[harmonic transition-state theory on r2SCAN+rVV10//rev-vdW-DF2] splitting of surface-bound Mo(NH3)F6 into surface-bound Mo(NH2)F6 and one hydrogen adatom on the (001) face of beta-Mo2N terminated by molybdenum and nitrogen (remark: the same calculation in rev-vdW-DF2 missed its lab check on barriers; may include the slab's own magnetism; the barrier may be too low, as DFT didn't follow the whole path): log10 of the forward rate constant in s⁻¹ at 200 °C = -9.2, log10 of the forward rate constant in s⁻¹ at 300 °C = -5.7, log10 of the forward rate constant in s⁻¹ at 400 °C = -3.2, log10 of the backward rate constant in site⁻¹ s⁻¹ at 300 °C and unit coverages = -2.3
[rev-vdW-DF2] Al/Sc-terminated Al3Sc(111) with one Sc atom 2.6 Å below the surface replaced by As, optimized geometry has As off its nominal site: height h of As above the top atoms of the bare surface = -1.75 Å, Δr(As) relative to the lattice site = 1.00 Å, r(As–nearest Al) = 2.60 Å, r(As–nearest Sc) = 3.08 Å, Bader effective charge of As = -1.57 e, Δr_max (host atoms) = 0.48 Å